{"formula": "clean W(110)", "case": "bis(ethylbenzene)molybdenum adsorbed on a full inhibitor layer of butanethiol (bound by BuSH → C4H9S* + ½ H2; 6.1 per nm²), less one molecule per cell,, in-plane cell area 1.48 nm², pressure of the gas 10 Pa", "xc": "transition-state theory on optB88-vdW//r²SCAN+rVV10", "remark": "not checked against measurements; a structure isn't fully relaxed; the reference layer relaxed to a lower form; with estimated vibrations", "log10 of the equilibrium fractional coverage by the intact molecule at 250 °C, ignoring reactions": -7.6}
{"formula": "OCH3-covered SiO2(101) in the α-cristobalite phase with an areal density of 4.9 OCH3/nm²", "case": "Mo(CO)6 adsorbed, in-plane cell area 1.63 nm², pressure of the gas 10 Pa", "xc": "transition-state theory on optB88-vdW//r²SCAN+rVV10", "remark": "not checked against measurements; a lower, reacted state exists", "log10 of the equilibrium fractional coverage by the intact molecule at 250 °C, ignoring reactions": -7.7}